Within dielectric-dependent range-separated hybrid r2SCAN, isolated nitrogen adatom on an unsupported 2H-MoTe2 monolayer (remark: the same atoms are lower as another defect; such values missed their lab check) is found to have a transition level ε(+2/+1) measured from the VBM of -0.03 eV, a transition level ε(+2/+1) measured down from the CBM of 1.93 eV, a (+2/+1) charge transition level relative to the vacuum level of -5.43 eV, a transition level ε(+1/0) measured from the VBM of 0.76 eV, a transition level ε(+1/0) measured down from the CBM of 1.14 eV and a (+1/0) charge transition level relative to the vacuum level of -4.64 eV.
an adsorbed aluminum cluster of 6 atoms on graphene (no reaction with the surface) was studied in PBEsol (remark: the same calculation in r2SCAN+rVV10 missed its lab check), where its energy of the heaped or upright form less the flat-lying form equals -0.87 eV.